## 3C-silicon carbide, point defect Be(Si), 3C polytype, charge 0, spin 1, about C2v symmetry, nucleus: Si with 4 C at 1.86 to 1.89 Å, 3.66 Å from the atom with the most spin, mean of 2 alike
DFT-HSE06 results
remark: the isotropic part lacks core polarization
principal ²⁹Si hyperfine value (smallest in size): 2.88 MHz
principal ²⁹Si hyperfine value (middle in size): 3.61 MHz
principal ²⁹Si hyperfine value (largest in size): 3.83 MHz